Simulation summary

When a (100) slab of Ba3In2Ge2 in Immm, orthorhombic (4.5-Å-thick slab) is calculated with WC (remark: doubtful: it includes the strain energy of another functional's geometry), the surface energy is 0.71 J m⁻².

We ran BEEF-vdW on a film, in (100) orientation, of BaInP (≈8-Å-thick layer, indices in the ordered crystal's lattice basis) and found that its work function φ is 3.52 eV.